Simulation summary

## Si(110) with adsorbed H covering the rest of the surface, band of the Si-H stretch of SiH bonded to Si (one mode per cell) at the reacting site after the step SiH2Cl* → SiH* + HCl(g) (at two bonded surface atoms (Si-SiH2Cl and Si-H)), lateral cell size 1.3 nm²
r2SCAN+rVV10 results
remark: the product may have lower forms
⟨d⟩ of the stretching bonds: 1.523 Å
longitudinal interatomic force constant (Cartesian IFC) of the bond: 14.2 eV/Å²

## α-cristobalite SiO₂(101) with a single-silanol density of 4.9 nm⁻², band of the symmetric In-C stretch of CH3 bonded to In (one mode per cell) at the reacting site after the step O-H* + InMe3 → O-InMe2* + CH4, lateral cell size 1.6 nm²
PBEsol results
remark: the product may have lower forms
⟨d⟩ of the stretching bonds: 2.128 Å

## hydroxylated monoclinic HfO2(-111), with 2.3 terminal OH and 2.3 bridging OH per nm², band of the C-C stretch of CH3 bonded to C (mixed with the skeletal bend at Zn bonded to C and two O; one mode per cell) at the reacting site after the step O-H* + ZnEt2 → O-ZnEt* + C2H6, 1.3 nm² cell
PBEsol results
remark: the product may have lower forms
⟨d⟩ of the stretching bonds: 1.530 Å

## pristine (0001) face of beta-Si₃N₄, band of the antisymmetric C-H stretch of CH3 bonded to N (the higher in wavenumber of 2 such; 4 modes per cell) at the reacting site after the step Hf(NEtMe)4 → Hf(NEtMe)3* + NEtMe*, lateral cell size 1.5 nm²
r2SCAN+rVV10 results
remark: the product may have lower forms
⟨d⟩ of the stretching bonds: 1.092 Å
longitudinal interatomic force constant (Cartesian IFC) of the bond: 30.1 eV/Å²

## NH₂/H-terminated AlN(101̄0) (one NH₂ on each surface Al, one H on each surface N), band of the C-H stretch of CH3 bonded to N (the highest in wavenumber of 3 such; 3 modes per cell) at the reacting site after the step N-H* + Hf(NMe2)4 → N-Hf(NMe2)3* + HNMe2, lateral cell size 0.9 nm²
rev-vdW-DF2 results
remark: the product may have lower forms
⟨d⟩ of the stretching bonds: 1.100 Å